## CsFe2Se3 (space group Cmcm), (110) surface, 22.1 Å film
hybrid DFT (HSE06) results
average DOS within approximately ±0.2 eV of the Fermi level: 0.253 states/eV per atom
spin polarization P close to the Fermi level: 99.38 %
maximum local spin moment: 2.630 Bohr magnetons

## ScPtGaAl (space group #36), (110) surface plane, film 11.5 angstroms in thickness
hybrid DFT (HSE06) results
average DOS within approximately ±0.2 eV of the Fermi level: 0.397 states/eV per atom

## ScMnSi, (100) thin film, thickness: approx. 8 Å, indexing: ordered cell, substitution: Fe for outermost Mn
rVV10 results
average DOS within approximately ±0.2 eV of the Fermi level: 0.810 states/eV per atom
spin polarization P close to the Fermi level: -10.18 %
maximum local spin moment: 1.865 Bohr magnetons

## LaCu₂P₂, (101̄1) thin film, thickness: approx. 12 Å, indexing: ordered cell, substitution: Zr for outermost La
hybrid DFT (HSE06) results
average DOS within approximately ±0.2 eV of the Fermi level: 0.358 states/eV per atom

## Rh₂AgSn₂, (100) thin film, thickness: approx. 11 Å, indexing: ordered cell, substitution: Ir for outermost Rh
DFT (r2SCAN) results
average DOS within approximately ±0.2 eV of the Fermi level: 0.502 states/eV per atom

## Ti₃PdAl₂, (100) thin film, ~10 Å thick ({110} of the parent tetragonal lattice), outermost Al replaced by Ga
DFT-PBEsol results
average DOS within approximately ±0.2 eV of the Fermi level: 1.004 states/eV per atom
spin polarization P close to the Fermi level: -3.44 %
maximum local spin moment: 0.708 Bohr magnetons

## Cu₃Ge (space group #221), (311) surface plane, film 4.4 angstroms in thickness
DFT (r2SCAN) results
average DOS within approximately ±0.2 eV of the Fermi level: 0.243 states/eV per atom

## AuCu4 (space group Immm)
hybrid DFT (HSE06) results
average DOS within approximately ±0.2 eV of the Fermi level: 0.207 states/eV per atom

## LaRhNiSi2 (space group P4/nmm), (100) surface, 6.1 Å film
DFT (r2SCAN) results
average DOS within approximately ±0.2 eV of the Fermi level: 0.883 states/eV per atom

## TaMo₇ (space group #166), (101̄0) surface plane, film 3.9 angstroms in thickness
DFT (r2SCAN) results
average DOS within approximately ±0.2 eV of the Fermi level: 0.914 states/eV per atom

## Pd₂AuCu₂ (space group #12)
WC results
average DOS within approximately ±0.2 eV of the Fermi level: 0.339 states/eV per atom

## Mg₄Au₃Ga (space group #123)
r²SCAN+SOC results
average DOS within approximately ±0.2 eV of the Fermi level: 0.279 states/eV per atom